YAgPb (P-62m), r2SCAN structure by LAK → product of bulk resistivity and electron mean free path for current along a, with constant mean free path 155 ×10⁻¹⁶ Ω m², ρλ along the c axis at constant λ 66.4 ×10⁻¹⁶ Ω m², resistivity scaling figure of merit ρλ (constant-λ approximation, from orientation-averaged σ) 107 ×10⁻¹⁶ Ω m²
SnRhLu (P-62m), DFT-r2SCAN optimised crystal structure by r2SCAN + SOC → product of bulk resistivity and electron mean free path for current along a, with constant mean free path 21.9 ×10⁻¹⁶ Ω m², ρλ along the c axis at constant λ 13.4 ×10⁻¹⁶ Ω m², resistivity scaling figure of merit ρλ (constant-λ approximation, from orientation-averaged σ) 18.1 ×10⁻¹⁶ Ω m²
NiSrSi3 (I4mm), DFT-r2SCAN optimised crystal structure by GGA-PBEsol → product of bulk resistivity and electron mean free path for current along a, with constant mean free path 12.7 ×10⁻¹⁶ Ω m², ρλ along the c axis at constant λ 22.5 ×10⁻¹⁶ Ω m², resistivity scaling figure of merit ρλ (constant-λ approximation, from orientation-averaged σ) 14.9 ×10⁻¹⁶ Ω m²
Heusler SnPd2Lu, DFT-r2SCAN optimised crystal structure by r2SCAN + SOC → ρλ at constant λ 13.9 ×10⁻¹⁶ Ω m²
cubic Laves phase Ir2Sc, DFT-r2SCAN optimised crystal structure by r²SCAN (remark: the lattice has imaginary phonons at 295 K in one or more functionals) → ρλ at constant λ 19.7 ×10⁻¹⁶ Ω m²
BiAuLi2 (F-43m), DFT-r2SCAN optimised crystal structure by GGA-PBEsol (remark: the lattice has imaginary phonons at 295 K in one or more functionals) → ρλ at constant λ 34.1 ×10⁻¹⁶ Ω m²
AgHf (P4/nmm), DFT-r2SCAN optimised crystal structure by r²SCAN → product of bulk resistivity and electron mean free path for current along a, with constant mean free path 12.1 ×10⁻¹⁶ Ω m², ρλ along the c axis at constant λ 18.9 ×10⁻¹⁶ Ω m², resistivity scaling figure of merit ρλ (constant-λ approximation, from orientation-averaged σ) 13.8 ×10⁻¹⁶ Ω m²
Sn7Os3 (Im-3m), DFT-r2SCAN optimised crystal structure by GGA-PBEsol → ρλ at constant λ 23.8 ×10⁻¹⁶ Ω m²